| formula | symmetry | system | theory | result |
|---|---|---|---|---|
| NbRu₅PtAl₅ | I4̄m2 | - | DFT-HSE06 | density of states within about 0.4 eV of the Fermi energy 0.252 states/eV per atom; G_VRH 131.7 GPa; Hill-averaged Young's modulus 332.9 GPa; elastic constant C11 409.2 GPa; elastic constant C12 151.5 GPa; elastic constant C13 141.5 GPa |
| ZrTi₆C₂N₅ | Cm | under uniaxial strain of -1% in the [010] direction | DFT-PBEsol | density of states within about 0.4 eV of the Fermi energy 0.338 states/eV per atom; strain energy per atom 1.754 meV atom⁻¹; axial stress under uniaxial loading (tensile positive) -6.007 GPa |